When cristobalite-type BPO₄ (space group I4̄, No. 82) is calculated with DFT (r2SCAN), the electron-phonon contribution to the band gap temperature coefficient at 300 K (fixed lattice) is -0.85 meV/K, the fixed-lattice el-ph contribution to ΔEg(ZPR) is -994 meV and the fixed-lattice el-ph ΔEg(300 K) including ZPR is -1124 meV. We ran DFT (r2SCAN) on ZnLi₂GeSe₄ (space group Pc, No. 7) (at T = 300 K) and found that its lattice thermal conductivity along the a axis is 4.7 W/(m K), its b-direction phonon thermal conductivity kph is 4.3 W/(m K) and its c-axis lattice thermal conductivity is 4.4 W/(m K). When SbO2F (space group Cc) (at 300 K) is calculated with DFT (r2SCAN), the cubic anharmonic force as a percentage of the harmonic force at classical thermal displacements is 14, the percentage contribution of four-phonon processes to the scattering of heat-carrying phonons is 4 and the percentage contribution of tunneling to thermal conductivity is 2. When InGdBa₃S₆ (space group R3̄c, No. 167) (at T = 300 K) is calculated with r2SCAN+rVV10, the median mean free path (MFP) of heat-conducting phonons is 37 nm, the thermal-conductivity-weighted median phonon group velocity is 2.3 km s⁻¹ and the median relaxation time of heat-carrying phonons is 13 ps.